Formula; Case; Method; Partial charge on Se from IAO population analysis [e]; IAO charge per coordinated OH group (avg.) [e]; Most positive IAO partial charge among the hydrogen atoms [e]
[Se(OH)3]⁺ dissolved in water; trigonal pyramidal, singlet; ωB97M-V/SMD//B3LYP-D4 with no outer waters; 1.90; -0.30; 0.450